Calculated properties

PET-MAD-S 1.6+D3(BJ) (machine-learned potential) run on HfZrSnS6, sheet (remark: doubtful: the cell and its end members may not have kept one structure) finished: energy of mixing from Hf2ZrS6 and ZrSn2S6 as such sheets = 14.33 meV/atom